rearranged F-containing amorphous HfO₂ after adsorption of 6.7 HF/nm², A = 1.20 nm² per surface cell by r²SCAN+rVV10 (remark: a rebuilt layer, which a real surface needn't reach; one patch of a glass that a learned potential made) → mean interatomic distance r(O–Hf) in the unmodified structure for back bonds that remain intact when surface O binds 2 added H and is lifted 1.955 angstrom